* LaAlO3 (11−20)/CoAl (110) interface: r2SCAN+rVV10 (remark: this method failed a lab check: a work of adhesion's change between two substrates) ideal work of separation (W_sep) 1.41 J m-2, adhesion energy W_ad (capped at twice the metal's surface energy) 1.41 J m-2, wetting angle θ 118 deg
* F-43m InAs(100) on Fm-3m CsF(100): r2SCAN+rVV10 separation work 0.531 J m-2, closest atomic contact across the interface 2.24 Å, interfacial dipole 2.49 eV
* W2C (111)/Pd (001) interface: r2SCAN+rVV10 ideal work of separation (W_sep) 4.12 J m-2, adhesion energy W_ad (capped at twice the metal's surface energy) 4.12 J m-2, wetting angle θ 14.9 deg, interfacial separation 1.47 Å
* tetragonal InGaP2 (001) [zincblende (100)] on a rock-salt NiO (100) substrate: r2SCAN+rVV10 separation work 1.19 J m-2, closest atomic contact across the interface 1.94 Å, interfacial dipole 0.774 eV
* cubic CoGa (110) on a half-Heusler NbFeSb (110) substrate, fit 2: r2SCAN+rVV10 (remark: this method failed a lab check: work of separation) separation work 3.30 J m-2
* orthorhombic Ge2ON2 (110) on a B3 BeTe (110) substrate: r2SCAN+rVV10 separation work 0.910 J m-2, closest atomic contact across the interface 1.57 Å, interfacial dipole 0.505 eV
* B2 ThTe (111) on a hexagonal Ru (0001) substrate: r2SCAN+rVV10 separation work 3.32 J m-2, closest atomic contact across the interface 2.73 Å, contact potential difference V_CPD -2.30 eV
* face-centered cubic Al (100) on a D03 Fe3Si (100) substrate, fit 2: r2SCAN+rVV10 separation work 4.45 J m-2, closest atomic contact across the interface 2.52 Å, contact potential difference V_CPD 0.00115 eV
* I4/mcm Mo5Si3(110) on P63/mmc BN(0001): r2SCAN+rVV10 (remark: this method failed a lab check: work of separation) separation work 0.429 J m-2
* Cmc21 WP2(021) on P42/mnm MgH2(110), fit 3: r2SCAN+rVV10 (remark: this method failed a lab check: work of separation) separation work 0.905 J m-2
* orthorhombic ZnCl2 (010) on a tetragonal MgF2 (110) substrate: r2SCAN+rVV10 separation work 0.628 J m-2, closest atomic contact across the interface 2.02 Å, interfacial dipole 0.382 eV
* fcc Cu (100) on a eulytine-type Bi4Ge3O12 (110) substrate: r2SCAN+rVV10 (remark: this method failed a lab check: work of separation) separation work 1.19 J m-2